DFT results

Compound  Space group  Theory  DOS at the Fermi level [per eV per atom]
palladium indium oxide Pd2InO4  I41/a  DFT (r2SCAN)  0.19
yttrium arsenide Y3As2  Pnma  r2SCAN+rVV10  0.44